Computed values

clean (110) surface of GaAs, reaction AsH3(g) → AsH2* + H* (dissociative adsorption; AsH2 goes to the Ga atom and H to the As atom) at two top atoms that face each other across a trough (bare Ga and bare As), slab model with a 1.35 nm² lateral cell | ωB97M-V//r²SCAN+rVV10 (remark: not checked against measurements) | pre-reaction adsorption energy, negative when bound: -0.67 eV | overall reaction energy, from the separated reactants to the product: -0.42 eV
surface-hydroxylated m-HfO2(-111) (2.3 OH_t and 2.3 OH_br per nm²), Ga atom (bonded to 3 Cl, and to O of the surface) of intact adsorbed GaCl3, at a coverage of 0.76/nm² | r²SCAN on r²SCAN+rVV10 geometries | ground-state Bader charge of Ga: 1.71 e | Bader charge on Ga in the core-hole state, including the charge of the hole: 2.02 e | screening electrons gained by the adsorbate with the core hole (Bader count, which overstates charge transfer): 0.23